Simulation summary

According to r2SCAN with semicore states, a Ga atom (bonded to 4 O at 1.83 to 1.88 Å) in amorphous InGaZnO4 of low density (5.53 g/cm³) (defect-free, quenched sample 3) (remark: such values missed their lab check; a learned potential made the glass; the sign means little, as η is near 1) has a ⁷¹Ga quadrupole coupling constant (C_Q) of -13.4 MHz.